First-principles data

RPBE ΔSCF on r2SCAN+rVV10 geometries predicts that a C atom (bonded to H and 2 C, and to Ta of the surface) of intact adsorbed Pt(MeCp)Me3 on clean, distorted cubic TaN(100) surface (θ = 0.65 nm⁻²) (remark: its lab check passed, but had no case like this; the thin slab distorts; the surface is metastable, as it has a lower form; partly dissociated, with a bond stretched by over 18%; the slab is probably too thin, so it may be 0.4 eV off) has a C 1s BE (vs. EF, one-point calibration to experiment) of 284.15 eV.
rev-vdW-DF2 gives the reaction Al(CH3)2ClF* + RuF4* → Ru(CH3)F4* + Al(CH3)ClF* on Al/Ru-terminated RuAl(110) (remark: this method puts whole depositions too far uphill; an adsorbate has partly split) a reaction energy with each species adsorbed separately of -0.13 eV.